1. an In vacancy near the interface of Al2O3 on As-terminated In0.5Ga0.5As(001), 8.4 Å into the In0.5Ga0.5As from interface 2, the lower As-terminated (001) face of In0.5Ga0.5As against Al2O3, at a site bonded to 4 As: HSE (remark: one site in one model; the defect moves or rebonds away from this site; not converged with the cell's size; this method missed its lab check) Fermi level above the amorphous Al2O3 VBM at which charge states +1 and -2 have equal formation energy 4.01 eV, EC − Et (+1/-2, a-Al2O3) 1.43 eV
2. Al-site Si near the a-Al2O3/a-SiO2 interface, 4-coordinated site (all O) in amorphous Al2O3, 1.0 Å away from interface 2: HISS (remark: one site in one model; the glass itself may hold the carrier; the same calculation in HSE06 missed its lab check) Fermi level above the amorphous Al2O3 VBM at which charge states +1 and -1 have equal formation energy 6.33 eV
3. near-interface V_Si at Al2O3/4H-SiC(0001), distance 5.9 Å into the 4H-SiC layer from interface 1, 4H-SiC Si-face (0001) / Al2O3, site with 4 bonds to C: HSE (remark: one site in one model; the defect moves or rebonds away from this site; this method missed its lab check) Fermi level above the amorphous Al2O3 VBM at which charge states +1 and 0 have equal formation energy 3.55 eV, EC − Et (+1/0, a-Al2O3) 1.89 eV, Fermi level above the 4H-SiC VBM at which charge states 0 and -1 have equal formation energy 2.08 eV, thermodynamic charge-transition level ε(0/-1) below the conduction-band minimum of 4H-SiC 1.05 eV, Fermi level above the amorphous Al2O3 VBM at which charge states 0 and -1 have equal formation energy 3.58 eV, EC − Et (0/-1, a-Al2O3) 1.86 eV
4. a Ga vacancy near the interface of Al2O3 on Ga-terminated GaAs(001), 3.2 Å into the GaAs from interface 1, the upper cation-terminated (001) face of GaAs against Al2O3, at a site bonded to 4 As: HSE (remark: one site in one model; a metastable level; includes a wider rearrangement of the stack; not converged with the cell's size; this method missed its lab check) Fermi level above the amorphous Al2O3 VBM at which charge states -1 and -2 have equal formation energy 3.89 eV, EC − Et (-1/-2, a-Al2O3) 1.55 eV